HCOO(ads) → HCO(ads) + O(ads) on the Ir(111) surface by harmonic transition-state theory on r2SCAN+rVV10//rev-vdW-DF2 (remark: the same calculation in rev-vdW-DF2 missed its lab check on barriers) → log10 of the forward rate constant in s⁻¹ (200 °C) -2.3, log10 of the forward rate constant in s⁻¹ (300 °C) 0.3, log10 of the forward rate constant in s⁻¹ (400 °C) 2.2, log10 of the backward rate constant in s⁻¹ (300 °C, per site at unit coverages) 4.2
Al(CH3)F(ads) → Al(CH3)(ads) + F(ads) on the Rh(211) surface by harmonic transition-state theory on rev-vdW-DF2 (remark: this method missed its lab check on barriers) → log10 of the forward rate constant in s⁻¹ (200 °C) 5.3, log10 of the forward rate constant in s⁻¹ (300 °C) 6.7, log10 of the forward rate constant in s⁻¹ (400 °C) 7.6, log10 of the backward rate constant in s⁻¹ (300 °C, per site at unit coverages) 9.7